4H-silicon carbide, Co interstitial defect (Co_{i}), 4H polytype, charge +1, spin 1, about C3v symmetry | PBEsol on HSE06 geometries | total carbon spin population: 0.36 electrons | total cobalt spin population: 1.43 electrons | total silicon spin population: 0.21 electrons